HSE06 hybrid DFT run on Nb2CuZn3 (P63/mmc), (10-10) surface, 13.0 Å film finished: near-Fermi-level density of states (DOS, window half-width ≈ 0.2 eV) = 0.404 states/eV per atom
HSE06 hybrid DFT run on (010)-oriented orthorhombic AlIr2Mg2 surface (No. 71), thickness t = 5.6 Å (remark: doubtful) finished: near-Fermi-level density of states (DOS, window half-width ≈ 0.2 eV) = 0.205 states/eV per atom
r2SCAN meta-GGA run on monoclinic Bi2Sr4O (No. 11), point defect H_O, sublattice concentration 1/4 finished: total spin magnetic moment of the cell = 0.926 μ_B, maximum site-projected spin moment = 0.035 μ_B
AK13 run on orthorhombic Ge2N2S (No. 36) (remark: doubtful) finished: directional harmonic mean hole mass ⟨1/m_h*⟩⁻¹ = 1.159 m0
r2SCAN meta-GGA run on K2VBr6, (111) film, about 12 Å thick (on the ordered crystal's own axes) finished: spin polarisation near the Fermi level = 99.93 %, maximum site-projected spin moment = 1.165 μ_B
HSE06 hybrid DFT run on Mg2ZnSSe2 (Cmc21), (100) surface, 18.5 Å film finished: surface energy = 0.48 J/m2
HSE06 hybrid DFT run on monoclinic Cu2NiCo4 (No. 12) finished: magnetic moment = 1.29 μB per atom
HSE06 hybrid DFT run on ZnGa2SSe3 (P1), neutral Se vacancy (site 1 of 3), 35-atom cell finished: calculated largest gap near E_F = 2.609 eV, calculated energy gap between occupied and unoccupied states = 2.609 eV
HSE06 hybrid DFT run on BaSi2 (P4332), neutral Ba interstitial, 24-atom cell finished: calculated energy gap between occupied and unoccupied states = 0.000 eV
SevenNet-l3i5 (machine-learned potential) run on triclinic TaZrSi2C4 (No. 1) finished: highest phonon frequency at q = 0 for the cell used in the calculation = 821.3 cm-1, ΔE_mix vs. Cm TaSiC2 and Cm ZrSiC2 = -20.08 meV/atom
GAM run on Ca2Ir2GaGe (P4mm) finished: volume per atom = 21.5 A^3/atom
DFT-LDA run on rhombohedral Al2Cu2Ni (No. 160), neutral point defect Al_Cu (next to 3 Al, 6 Cu and 3 Ni), 35-atom supercell finished: near-Fermi-level density of states (DOS, window half-width ≈ 0.4 eV) = 0.468 states/eV per atom
DFT-LDA run on BaSrAgSbO6 (I-4) finished: calculated band gap E_g = 0.90 eV
r2SCAN meta-GGA run on LiBiF4 (I41/a) finished: calculated direct band gap = 5.638 eV
PET-OMat-S (machine-learned potential) run on Sc3CoAl3Sn2 (P31m), neutral Al vacancy, 27-atom cell, from the pure elements finished: formation energy = 1.93 eV
r2SCAN meta-GGA run on MoCoNi2Si5 (I-4m2), (100) surface, 3.8 Å film finished: surface energy = 1.75 J/m2
r2SCAN meta-GGA run on tetragonal Al3GaSb4 (No. 121), point defect Sn_Sb, sublattice concentration 1/20 finished: a-axis lattice constant = 6.169 Å, c = 12.33 Å, average bond length at the dopant site (4 nearest neighbors) = 2.638 Å, volume change per atom = 0.084 %
rMS-RPBEl run on CaAg2Zn2 (I4/mmm), Au substituting for Ag, 1 in 10 finished: near-Fermi-level density of states (DOS, window half-width ≈ 0.4 eV) = 0.415 states/eV per atom
vdW-DF2 run on CoAl6Si2 (P31m), neutral Al-on-Si antisite, 27-atom cell finished: near-Fermi-level density of states (DOS, window half-width ≈ 0.4 eV) = 0.258 states/eV per atom
DFT (PBEsol) run on CsCaCO3F (P-62m), B substituting for C (site 2 of 2), 1 in 6 finished: substitution energy E_sub = -0.07 eV
r2SCAN+D3(BJ) run on InGa2S2Se (Cm) finished: formation energy = -0.69 eV atom⁻¹
GAM run on triclinic In2PSb (No. 2), neutral point defect P_In (next to 1 P and 4 Sb), 36-atom host supercell, chemical potentials taken from the elemental phases (remark: doubtful: it includes the strain energy of another functional's geometry) finished: formation energy = -0.05 eV
vdW-DF3-opt1 run on (10-10)-oriented hexagonal ZrSc2O surface (No. 194), thickness t = 10.9 Å finished: near-Fermi-level density of states (DOS, window half-width ≈ 0.2 eV) = 1.028 states/eV per atom
r2SCAN meta-GGA run on rhombohedral Bi6TaO12 (No. 148), neutral point defect Bi_i, 38-atom supercell finished: largest host-atom relaxation distance = 0.702 Å